We ran r2SCAN on BaCaCuGa in Amm2 and found that its solar-weighted absorptance of a planar surface is 41 %, its plasmonic quality factor −ε1/ε2 at 555 nm is 0.35, its R(555 nm) is 50 %, its T_vis (daylight, 10 nm thick film) is 43 %, its difference in reflectivity between polarization directions at a wavelength of 555 nm is 10 points and its principal plasma energy ratio ħω_p,mid/ħω_p,max is 0.79. When LiNiN in P4/mmm is calculated with r2SCAN+rVV10, the solar-weighted absorptance of a planar surface is 48 %, the plasmonic quality factor −ε1/ε2 at 633 nm is 1.18, the R(633 nm) is 50 %, the T_vis (daylight, 10 nm thick film) is 49 % and the difference in reflectivity between polarization directions at a wavelength of 633 nm is 55 points. When Mg2HfRu2 in I4/mmm is calculated with r2SCAN, the solar-weighted absorptance of a planar surface is 43 %, the plasmonic quality factor −ε1/ε2 at 633 nm is 0.00, the R(633 nm) is 48 %, the T_vis (daylight, 10 nm thick film) is 31 %, the difference in reflectivity between polarization directions at a wavelength of 633 nm is 16 points and the mean imaginary relative permittivity ε″ due to interband transitions in the 800–2500 nm range is 35.3. We ran r2SCAN on BaZnPb₃ in Pm-3m and found that its solar-weighted absorptance of a planar surface is 30 %, its plasmonic quality factor −ε1/ε2 at 532 nm is 0.71, its R(532 nm) is 65 %, its T_vis (daylight, 10 nm thick film) is 25 % and its difference in reflectivity between polarization directions at a wavelength of 532 nm is 0 points. When Hg₆GeSe in P3m1 is calculated with r2SCAN+rVV10, the solar-weighted absorptance of a planar surface is 46 %, the plasmonic quality factor −ε1/ε2 at 633 nm is 0.11 and the R(633 nm) is 49 %. When ZnZrTe in P4/nmm is calculated with r2SCAN+rVV10, the solar-weighted absorptance of a planar surface is 49 %, the plasmonic quality factor −ε1/ε2 at 633 nm is 0.00, the R(633 nm) is 45 %, the T_vis (daylight, 10 nm thick film) is 37 % and the difference in reflectivity between polarization directions at a wavelength of 633 nm is 5 points. When BaBiTe₃ in P4/nmm is calculated with r2SCAN, the solar-weighted absorptance of a planar surface is 40 %, the plasmonic quality factor −ε1/ε2 at 633 nm is 0.48, the R(633 nm) is 59 % and the T_vis (daylight, 10 nm thick film) is 58 %. When ZrRhSi in Pnma is calculated with r2SCAN, the solar-weighted absorptance of a planar surface is 48 %, the plasmonic quality factor −ε1/ε2 at 633 nm is 0.00, the R(633 nm) is 53 %, the T_vis (daylight, 10 nm thick film) is 24 %, the difference in reflectivity between polarization directions at a wavelength of 633 nm is 2 points and the mean imaginary relative permittivity ε″ due to interband transitions in the 800–2500 nm range is 25.2. When Pd3Se8 in R-3 is calculated with r2SCAN, the solar-weighted absorptance of a planar surface is 52 %, the T_vis (daylight, 200 nm thick film) is 0.0 %, the R(633 nm) is 42 %, the plasmonic quality factor −ε1/ε2 at 633 nm is 0.00 and the difference in reflectivity between polarization directions at a wavelength of 633 nm is 17 points. We ran r2SCAN on NbSiSb in P4/nmm and found that its solar-weighted absorptance of a planar surface is 52 %, its plasmonic quality factor −ε1/ε2 at 633 nm is 0.00, its R(633 nm) is 47 % and its T_vis (daylight, 10 nm thick film) is 20 %. When TiTaS4 in P2/m is calculated with r2SCAN, the solar-weighted absorptance of a planar surface is 63 %, the plasmonic quality factor −ε1/ε2 at 633 nm is 0.00, the R(633 nm) is 39 %, the T_vis (daylight, 10 nm thick film) is 49 %, the difference in reflectivity between polarization directions at a wavelength of 633 nm is 19 points and the principal plasma energy ratio ħω_p,mid/ħω_p,max is 0.91. We ran r2SCAN on Li₆Cu₈Zn₁₅ in R-3m and found that its solar-weighted absorptance of a planar surface is 19 %, its plasmonic quality factor −ε1/ε2 at 633 nm is 2.58, its R(633 nm) is 84 %, its T_vis (daylight, 10 nm thick film) is 45 %, its difference in reflectivity between polarization directions at a wavelength of 633 nm is 3 points and its principal plasma energy ratio ħω_p,mid/ħω_p,max is 1. When SnTaS₂ in P6₃/mmc is calculated with r2SCAN, the solar-weighted absorptance of a planar surface is 48 %, the plasmonic quality factor −ε1/ε2 at 633 nm is 0.25, the R(633 nm) is 53 % and the T_vis (daylight, 10 nm thick film) is 48 %. We ran r2SCAN on ThRu₂Al in Fm-3m and found that its solar-weighted absorptance of a planar surface is 47 %, its plasmonic quality factor −ε1/ε2 at 800 nm is 0.00, its R(800 nm) is 56 % and its T_vis (daylight, 10 nm thick film) is 22 %. When LuCoC in P42/mmc is calculated with r2SCAN+rVV10, the solar-weighted absorptance of a planar surface is 52 %, the plasmonic quality factor −ε1/ε2 at 633 nm is 0.00 and the R(633 nm) is 47 %. When ZrNiP in Pnma is calculated with r2SCAN, the solar-weighted absorptance of a planar surface is 49 %, the plasmonic quality factor −ε1/ε2 at 633 nm is 0.00, the R(633 nm) is 50 %, the difference in reflectivity between polarization directions at a wavelength of 633 nm is 10 points and the principal plasma energy ratio ħω_p,mid/ħω_p,max is 0.87.